Hf3Au4Sn4 [I-42m], (213) facet | DFT-r2SCAN (remark: may be polar) | surface energy 1.4 J/m2
NdCrGeO5 [Pbam], (121) surface | DFT-r2SCAN | surface energy 1.5 J/m2
Na2CaTi3W3FeCo5As9 [P31m], (0001) surface, no spin | DFT-r2SCAN (remark: may be polar) | surface energy 0.8 J/m2
Ca2InPb [Fm-3m], (331) facet | DFT-r2SCAN | surface energy 0.6 J/m2
NaInPb2 [P4/mmm], (221) facet | DFT-r2SCAN | surface energy 0.4 J/m2
LiCdGa3As4 [P-43m], (110) facet | r2SCAN+rVV10 | surface energy 0.7 J/m2
Zn6GaAlSb4Te5 [P21], (920) facet | r2SCAN+rVV10 (remark: may be polar) | surface energy 0.6 J/m2
CuGaGe2P4 [I-42m], (110) facet | DFT-r2SCAN (remark: may be polar) | surface energy 1.0 J/m2
HfZrAl5Si [Imm2], (101) facet | DFT-r2SCAN | surface energy 1.6 J/m2
Ba4ZnGa12Sn4P6 [I-43m], (211) facet | DFT-r2SCAN | surface energy 0.7 J/m2
Os2B [P63/mmc], (10-11) facet | DFT-r2SCAN | surface energy 3.3 J/m2
MnTiGeO5 [P-1], (110) facet | r2SCAN+U | surface energy 0.8 J/m2
Bi2PtAuO7 [Imma], (100) facet | DFT-r2SCAN | surface energy 0.7 J/m2
delta-Sb2Te, (01-12) facet | r2SCAN+rVV10 | surface energy 0.5 J/m2
Cs2RbHf3Ge3SbO16 [Cc], (010) surface | DFT-r2SCAN | surface energy 1.1 J/m2
Zn2CoMn9N12 [P-3m1], (10-12) facet | DFT-r2SCAN | surface energy 1.4 J/m2
A15 Mo3Ir, (211) facet | DFT-r2SCAN | surface energy 3.0 J/m2
CuReO4 [Cmcm], (011) surface | r2SCAN+U | surface energy 0.2 J/m2
SrCa2PbTe4 [P4/mmm], (102) facet | r2SCAN+rVV10 | surface energy 0.6 J/m2
MgAl2O4 (magnesium aluminum oxide) [R-3], (10-11) facet | DFT-r2SCAN | surface energy 1.6 J/m2; vs experiment: MgAl2O4 (spinel, Fd-3m): mean surface energy 1.8 J/m² (surface enthalpy, average over faces, derived indirectly, oxide melt solution calorimetry)
Zn2AuAlTe4 [I-42m], (001) facet | r2SCAN+rVV10 | surface energy 0.5 J/m2
PdPtS2 [P42/m], (101) facet | DFT-r2SCAN | surface energy 1.1 J/m2
MgCuP [F-43m], (211) facet | DFT-r2SCAN (remark: may be polar) | surface energy 0.9 J/m2
NaLi3Be2F8 [Ima2], (011) facet | DFT-r2SCAN | surface energy 0.4 J/m2